Relaxed structures from a DFT study of Zn on Al's site at the Al core of the 30° Shockley partial in AlAs (F-43m)

They can include metastable forms and reference structures, such as a clean host or a free molecule. Learned potentials proposed many of the starting structures, and made any amorphous part.

The defect in the dipole's cell (Al287As288Zn, charge +3), relaxed in r2SCAN:
576
Lattice="21.4726 -19.6914 0.9582 20.3661 19.6914 -0.876 0 0 16.0645" pbc="T T T"
As 12.513 9.408 -0.369
Al 14.847 10.223 -0.261
Al 28.768 10.237 -0.315
As 14.87 12.695 -0.251
As 17.217 6.141 -0.199
As 24.185 6.135 -0.156
Al 19.538 6.953 -0.163
Al 26.486 6.966 -0.207
As 19.511 9.411 -0.191
As 26.463 9.414 -0.229
Al 21.83 10.226 -0.182
As 21.832 12.684 -0.161
Al 17.206 13.506 -0.177
Al 24.146 13.501 -0.186
As 21.944 2.855 -0.067
Al 17.287 3.686 -0.125
Al 24.243 3.682 -0.08
As 17.265 15.973 -0.106
As 24.168 15.958 -0.119
Al 19.605 16.805 -0.074
Al 15.243 0.415 0.047
As 12.998 -0.461 0.127
As 19.774 -0.414 0.067
As 26.746 -0.425 0.104
Al 22.081 0.402 0.066
Al 29.019 0.451 0.146
As 24.586 -3.697 0.222
Al 19.907 -2.869 0.178
Al 13.018 -2.922 0.277
Al 26.904 -2.884 0.275
As 29.338 -6.971 0.402
As 31.693 -3.625 0.424
Al 10.745 -6.304 0.456
Al 31.664 -6.123 0.497
As 10.78 -3.895 0.463
As 8.404 -7.016 0.586
Al 6.102 -2.902 0.698
Al 34.061 -2.866 0.757
As 6.146 -0.431 0.835
Al 3.908 0.442 0.934
As 34.279 -0.415 1.003
As 41.248 -0.42 1.023
Al 38.952 0.419 1.065
As 4.236 2.883 1.188
Al 6.599 3.679 1.263
Al 34.568 3.807 1.424
As 6.654 6.14 1.37
As 34.604 6.237 1.485
Zn 32.254 0.675 1.61
Al 9 6.919 1.558
Al 11.344 10.241 1.618
As 9.595 -0.615 1.748
As 11.442 2.815 1.665
As 32.281 3.045 1.661
As 13.708 6.133 1.715
Al 29.948 7.026 1.677
As 29.941 9.462 1.681
Al 13.765 3.674 1.79
As 27.659 6.163 1.796
Al 16.037 6.951 1.794
Al 23.018 6.953 1.849
As 16.02 9.413 1.759
As 22.991 9.408 1.824
Al 18.348 10.226 1.814
Al 25.302 10.226 1.787
As 18.362 12.689 1.833
As 25.297 12.679 1.807
As 18.461 2.862 1.907
As 25.412 2.858 1.935
Al 20.773 3.679 1.928
Al 27.689 3.714 1.869
As 20.706 6.135 1.855
Al 20.687 13.508 1.855
As 20.737 15.969 1.926
Al 23.06 16.803 1.914
Al 21.085 -15.982 2.138
As 16.316 -0.413 2.11
As 23.265 -0.424 2.087
Al 11.787 0.401 2.054
Al 18.619 0.41 2.074
Al 25.559 0.406 2.087
As 18.761 -16.815 2.163
As 21.146 -13.524 2.228
Al 23.473 -12.709 2.244
As 21.085 -3.69 2.194
Al 16.444 -2.869 2.214
Al 23.398 -2.879 2.21
As 30.215 -0.41 2.162
Al 16.551 -12.661 2.283
As 16.54 -10.216 2.318
As 23.492 -10.248 2.28
Al 18.857 -9.408 2.276
Al 25.82 -9.441 2.33
As 18.828 -6.955 2.266
As 25.813 -6.976 2.31
Al 14.185 -6.157 2.344
Al 21.144 -6.146 2.256
As 14.145 -3.702 2.305
As 28.108 -3.701 2.309
Al 28.139 -6.169 2.385
Al 9.564 -3.015 2.388
Al 30.425 -2.856 2.366
As 30.494 -10.292 2.477
Al 11.895 -9.435 2.455
As 11.883 -6.994 2.489
As 32.836 -6.965 2.529
Al 7.24 -6.206 2.605
Al 35.177 -6.177 2.706
As 7.253 -3.757 2.657
Al 7.496 0.411 2.725
As 35.229 -3.702 2.769
Al 37.584 -2.89 2.863
As 2.833 -0.424 2.948
As 37.761 -0.423 3.048
Al 0.546 0.422 2.988
Al 35.491 0.458 3.016
As 7.819 2.819 3.258
As 35.679 2.897 3.384
Al 33.441 7.018 3.515
Al 10.19 3.582 3.606
Al 31.096 3.823 3.648
As 10.182 6.066 3.595
As 12.513 9.405 3.648
As 31.117 6.247 3.673
Al 12.511 6.926 3.7
Al 28.775 10.255 3.702
As 14.947 2.855 3.839
As 17.211 6.134 3.818
Al 26.49 6.974 3.806
As 19.513 9.411 3.826
As 26.469 9.424 3.787
Al 14.846 10.221 3.756
Al 21.833 10.229 3.834
As 14.868 12.693 3.765
Al 17.203 13.503 3.84
Al 24.161 13.512 3.83
As 21.949 2.858 3.948
As 28.858 2.893 3.878
Al 17.276 3.675 3.895
Al 24.246 3.686 3.932
As 24.189 6.139 3.859
Al 19.535 6.951 3.854
As 21.843 12.69 3.855
As 17.257 15.969 3.909
As 24.214 15.975 3.896
Al 19.593 16.8 3.943
As 22.223 -16.812 4.139
As 19.807 -0.418 4.079
As 26.723 -0.429 4.127
Al 15.09 0.408 4.084
Al 22.102 0.406 4.08
Al 28.987 0.449 4.079
Al 17.631 -15.968 4.184
Al 24.558 -15.985 4.161
Al 19.999 -12.694 4.244
As 17.613 -3.692 4.218
As 24.582 -3.699 4.239
Al 19.919 -2.872 4.194
As 12.752 -0.428 4.19
As 17.678 -13.513 4.275
As 24.627 -13.527 4.255
Al 26.962 -12.719 4.327
As 20.007 -10.236 4.281
Al 15.382 -9.415 4.339
Al 22.329 -9.425 4.284
As 15.358 -6.967 4.336
As 22.31 -6.965 4.272
Al 24.633 -6.161 4.303
Al 17.668 -6.146 4.277
Al 12.96 -2.881 4.298
Al 26.9 -2.888 4.281
As 26.993 -10.253 4.35
As 13.072 -10.241 4.429
As 29.336 -6.97 4.416
As 31.683 -3.631 4.422
Al 29.327 -9.45 4.461
Al 10.689 -6.14 4.481
Al 31.664 -6.13 4.509
As 10.646 -3.654 4.493
As 8.396 -6.989 4.603
Al 6.174 -2.901 4.71
Al 34.045 -2.9 4.767
As 6.428 -0.436 4.805
Al 4.087 0.411 4.923
As 34.303 -0.416 5.023
As 41.204 -0.425 5.045
Al 38.924 0.427 5.077
As 4.265 2.866 5.196
Al 6.616 3.669 5.262
Al 34.602 3.79 5.422
As 6.662 6.133 5.375
Al 32.245 0.669 5.547
As 34.596 6.221 5.504
Al 9.005 6.92 5.567
Al 11.345 10.241 5.633
As 11.399 2.785 5.706
As 32.275 3.047 5.66
As 13.696 6.115 5.735
Al 29.943 7.026 5.689
As 29.94 9.462 5.695
Al 13.743 3.649 5.816
As 27.656 6.164 5.812
Al 16.029 6.941 5.81
As 16.017 9.407 5.775
As 22.989 9.406 5.84
Al 18.346 10.223 5.829
Al 25.3 10.223 5.803
As 18.362 12.687 5.847
As 25.292 12.673 5.828
As 18.465 2.861 5.92
Al 20.776 3.68 5.941
Al 27.685 3.717 5.873
As 20.707 6.135 5.87
Al 23.019 6.952 5.864
Al 20.688 13.508 5.868
As 20.74 15.97 5.935
Al 23.063 16.808 5.917
As 25.409 2.859 5.951
As 16.333 -0.42 6.064
As 23.26 -0.424 6.114
Al 18.628 0.41 6.059
Al 25.551 0.409 6.109
As 18.753 -16.81 6.177
Al 21.08 -15.978 6.155
As 21.143 -13.521 6.244
As 21.085 -3.691 6.217
Al 16.443 -2.874 6.213
Al 23.398 -2.88 6.228
As 30.202 -0.412 6.151
Al 16.548 -12.669 6.298
Al 23.469 -12.7 6.261
As 16.537 -10.222 6.34
As 23.493 -10.241 6.296
Al 18.854 -9.412 6.295
Al 25.822 -9.436 6.348
As 18.826 -6.958 6.288
As 25.816 -6.97 6.326
Al 14.189 -6.163 6.343
Al 21.143 -6.148 6.275
As 14.145 -3.71 6.282
As 28.113 -3.69 6.322
Al 11.662 0.387 6.272
Al 11.895 -9.441 6.435
As 11.884 -7.001 6.434
Al 28.144 -6.165 6.401
Al 30.444 -2.887 6.38
As 30.496 -10.291 6.49
As 32.836 -6.964 6.545
Al 7.235 -6.216 6.636
Al 9.538 -3.011 6.626
Al 35.177 -6.179 6.722
As 7.232 -3.772 6.712
As 35.227 -3.699 6.785
Al 37.586 -2.895 6.88
As 2.854 -0.416 6.897
Al 7.368 0.436 6.947
Al 0.558 0.422 6.964
As 37.758 -0.426 7.07
Al 35.501 0.473 7.077
As 9.542 -0.607 7.25
As 7.782 2.854 7.294
As 35.68 2.906 7.408
Al 33.439 7.036 7.531
Al 10.168 3.601 7.636
As 10.174 6.08 7.613
Al 31.084 3.813 7.692
As 31.121 6.238 7.681
Al 12.508 6.93 7.717
As 12.513 9.409 7.663
Al 28.768 10.237 7.72
As 17.217 6.141 7.833
Al 26.484 6.967 7.824
As 19.512 9.41 7.842
As 26.462 9.414 7.804
Al 14.847 10.223 7.771
As 14.87 12.697 7.78
Al 24.147 13.5 7.846
As 14.969 2.857 7.852
As 28.848 2.899 7.894
Al 17.286 3.686 7.907
Al 24.241 3.683 7.95
As 24.184 6.135 7.877
Al 19.538 6.953 7.869
Al 21.83 10.225 7.85
As 21.832 12.683 7.872
Al 17.207 13.505 7.855
As 17.265 15.973 7.925
As 24.169 15.958 7.913
As 21.944 2.855 7.966
Al 19.607 16.805 7.958
As 22.228 -16.812 8.148
As 19.773 -0.415 8.101
As 26.743 -0.428 8.136
Al 15.243 0.415 8.08
Al 22.079 0.403 8.101
Al 29.001 0.467 8.121
Al 17.639 -15.965 8.204
Al 24.565 -15.987 8.165
As 17.597 -3.686 8.236
Al 19.906 -2.869 8.211
As 12.998 -0.461 8.16
As 17.678 -13.512 8.292
As 24.63 -13.528 8.262
Al 20 -12.693 8.261
Al 26.967 -12.729 8.337
As 20.009 -10.237 8.298
Al 22.331 -9.424 8.302
As 22.314 -6.965 8.289
Al 24.637 -6.158 8.32
Al 17.657 -6.142 8.294
As 24.588 -3.696 8.254
Al 13.018 -2.923 8.31
Al 26.907 -2.889 8.301
As 26.994 -10.259 8.365
As 13.053 -10.214 8.444
Al 15.373 -9.409 8.355
As 15.343 -6.958 8.354
As 29.336 -6.971 8.432
As 31.684 -3.634 8.446
Al 29.328 -9.454 8.477
Al 10.745 -6.304 8.489
Al 31.664 -6.137 8.527
As 10.78 -3.895 8.496
As 8.404 -7.017 8.62
Al 6.103 -2.902 8.73
Al 34.047 -2.906 8.789
As 6.147 -0.43 8.867
Al 3.909 0.443 8.965
As 34.292 -0.419 9.05
As 41.242 -0.419 9.054
Al 38.948 0.424 9.094
As 4.237 2.884 9.22
Al 6.6 3.68 9.295
Al 34.603 3.799 9.448
As 6.654 6.14 9.402
As 34.596 6.227 9.515
Al 32.253 0.672 9.631
Al 9.001 6.919 9.59
As 11.442 2.815 9.697
As 32.277 3.049 9.692
As 13.708 6.134 9.747
Al 29.948 7.016 9.709
As 29.943 9.454 9.713
Al 11.345 10.239 9.651
As 9.595 -0.615 9.781
Al 13.765 3.674 9.823
As 27.658 6.163 9.829
Al 16.037 6.95 9.826
As 16.02 9.413 9.791
Al 18.348 10.226 9.846
Al 25.301 10.226 9.82
As 25.297 12.678 9.84
As 18.461 2.861 9.94
Al 27.683 3.718 9.902
As 20.706 6.135 9.887
Al 23.017 6.954 9.882
As 22.99 9.408 9.857
As 18.363 12.689 9.864
Al 20.688 13.507 9.887
Al 23.06 16.803 9.946
As 25.41 2.858 9.967
Al 20.773 3.68 9.961
As 20.738 15.969 9.958
As 16.315 -0.414 10.143
As 23.269 -0.424 10.12
Al 11.787 0.401 10.086
Al 18.617 0.41 10.107
Al 25.563 0.408 10.123
As 18.758 -16.811 10.195
Al 21.086 -15.98 10.169
As 21.086 -3.69 10.227
Al 16.443 -2.869 10.246
Al 23.4 -2.879 10.243
As 30.201 -0.414 10.178
As 21.145 -13.523 10.26
Al 16.55 -12.667 10.314
Al 23.474 -12.707 10.276
As 16.537 -10.221 10.35
As 23.494 -10.246 10.312
Al 18.855 -9.411 10.309
As 18.827 -6.958 10.298
As 25.817 -6.972 10.342
Al 21.144 -6.147 10.288
As 14.144 -3.704 10.338
As 28.113 -3.691 10.343
Al 25.822 -9.438 10.362
Al 14.185 -6.16 10.376
Al 28.144 -6.167 10.419
Al 9.564 -3.014 10.42
Al 30.444 -2.892 10.407
As 30.494 -10.291 10.509
Al 11.896 -9.439 10.487
As 11.883 -6.998 10.521
As 32.836 -6.965 10.563
Al 7.239 -6.205 10.637
Al 35.178 -6.18 10.739
As 7.253 -3.756 10.689
As 35.228 -3.699 10.804
Al 7.496 0.412 10.757
Al 37.588 -2.895 10.896
As 2.834 -0.424 10.978
Al 0.548 0.423 11.017
As 37.759 -0.424 11.079
Al 35.504 0.479 11.107
As 7.819 2.82 11.29
As 35.679 2.913 11.431
Al 10.19 3.583 11.638
As 10.182 6.067 11.627
Al 33.445 7.013 11.555
Al 31.084 3.809 11.733
As 31.122 6.232 11.702
Al 12.511 6.927 11.733
As 12.513 9.406 11.681
Al 28.775 10.254 11.732
Al 26.489 6.973 11.842
As 26.469 9.422 11.819
Al 14.846 10.221 11.787
As 14.868 12.693 11.796
As 14.947 2.855 11.871
As 28.848 2.894 11.916
Al 17.276 3.675 11.927
As 17.211 6.134 11.85
As 24.188 6.139 11.892
Al 19.534 6.951 11.886
As 19.512 9.411 11.858
Al 21.832 10.229 11.867
As 21.843 12.69 11.887
Al 17.204 13.503 11.871
Al 24.161 13.512 11.862
As 17.258 15.969 11.941
As 24.214 15.976 11.928
As 21.95 2.858 11.98
Al 24.246 3.687 11.968
Al 19.594 16.8 11.974
As 19.808 -0.418 12.111
Al 15.089 0.408 12.116
Al 22.104 0.406 12.113
As 22.223 -16.811 12.171
Al 17.64 -15.962 12.221
Al 24.558 -15.984 12.192
Al 19.919 -2.873 12.226
As 12.751 -0.429 12.222
As 26.739 -0.429 12.156
Al 29 0.463 12.159
As 17.677 -13.509 12.309
As 24.627 -13.526 12.287
Al 20 -12.692 12.277
As 20.007 -10.235 12.314
Al 22.33 -9.423 12.317
As 22.312 -6.964 12.304
Al 24.635 -6.159 12.337
Al 17.667 -6.147 12.309
As 17.614 -3.693 12.25
As 24.586 -3.696 12.271
Al 12.96 -2.881 12.33
Al 26.906 -2.889 12.323
Al 26.962 -12.719 12.359
As 26.993 -10.252 12.383
Al 15.382 -9.418 12.372
As 15.358 -6.97 12.368
As 13.072 -10.247 12.461
Al 29.328 -9.45 12.494
As 29.337 -6.968 12.45
Al 10.689 -6.141 12.512
Al 31.666 -6.134 12.546
As 10.646 -3.654 12.525
As 31.687 -3.631 12.467
As 8.395 -6.99 12.634
Al 6.173 -2.9 12.742
Al 34.051 -2.9 12.812
As 6.427 -0.435 12.836
Al 4.087 0.411 12.955
As 34.301 -0.416 13.076
As 41.208 -0.425 13.073
Al 38.931 0.43 13.112
As 4.265 2.867 13.227
Al 6.616 3.669 13.294
As 6.662 6.133 13.407
Al 34.603 3.795 13.485
As 34.597 6.226 13.546
Al 9.004 6.92 13.599
Al 32.271 0.67 13.711
As 11.399 2.785 13.738
As 32.279 3.051 13.727
Al 29.944 7.025 13.723
As 29.94 9.46 13.722
Al 11.345 10.242 13.666
Al 13.742 3.649 13.849
As 13.696 6.115 13.767
As 27.657 6.161 13.845
Al 16.029 6.941 13.843
As 16.016 9.407 13.807
Al 25.3 10.223 13.836
Al 27.687 3.714 13.93
As 20.707 6.135 13.902
Al 23.019 6.952 13.897
As 22.989 9.406 13.872
Al 18.345 10.223 13.861
As 18.362 12.688 13.879
As 25.292 12.673 13.86
Al 20.687 13.508 13.9
Al 23.062 16.808 13.949
As 18.465 2.862 13.952
As 25.41 2.858 13.984
Al 20.776 3.68 13.974
As 20.739 15.971 13.967
As 16.333 -0.42 14.096
As 23.266 -0.423 14.143
Al 18.629 0.41 14.09
Al 25.561 0.408 14.147
As 18.753 -16.808 14.213
Al 21.08 -15.977 14.188
As 21.086 -3.69 14.248
Al 16.443 -2.874 14.245
As 30.201 -0.41 14.205
As 21.144 -13.52 14.276
Al 16.549 -12.667 14.336
Al 23.47 -12.7 14.294
As 23.493 -10.24 14.328
Al 18.855 -9.411 14.328
As 18.827 -6.957 14.32
Al 21.144 -6.147 14.308
As 14.145 -3.71 14.314
Al 23.399 -2.879 14.262
Al 11.662 0.388 14.304
As 16.537 -10.22 14.373
Al 25.822 -9.435 14.381
As 25.817 -6.97 14.359
Al 14.189 -6.163 14.375
Al 28.145 -6.163 14.437
As 28.116 -3.689 14.361
Al 30.448 -2.885 14.432
As 30.496 -10.291 14.523
Al 11.895 -9.441 14.468
As 11.885 -7.001 14.465
As 32.836 -6.963 14.581
Al 7.235 -6.216 14.667
As 7.232 -3.772 14.744
Al 9.538 -3.011 14.658
Al 35.178 -6.178 14.754
As 35.23 -3.704 14.822
Al 37.587 -2.892 14.914
As 2.855 -0.416 14.929
Al 0.559 0.422 14.996
Al 7.367 0.436 14.979
As 37.774 -0.426 15.097
Al 35.513 0.458 15.156
As 9.541 -0.607 15.281
As 7.781 2.854 15.326
As 35.681 2.902 15.459
As 10.174 6.08 15.645
Al 33.435 7.042 15.574
Al 10.167 3.601 15.668
As 31.117 6.251 15.712
Al 12.508 6.93 15.749
Al 31.096 3.826 15.777
As 14.969 2.857 15.884
As 28.858 2.889 15.933
As 22.228 -16.812 16.18
Al 17.632 -15.966 16.242
Al 24.565 -15.987 16.197
As 17.681 -13.512 16.327
As 24.63 -13.529 16.295
Al 20.001 -12.693 16.294
As 20.01 -10.237 16.331
Al 22.331 -9.424 16.334
As 22.314 -6.965 16.321
Al 17.658 -6.14 16.326
As 17.597 -3.684 16.268
Al 26.967 -12.729 16.369
As 26.995 -10.26 16.397
Al 15.373 -9.406 16.389
As 15.344 -6.955 16.386
Al 24.636 -6.158 16.353
As 13.054 -10.208 16.477
Al 29.328 -9.453 16.509
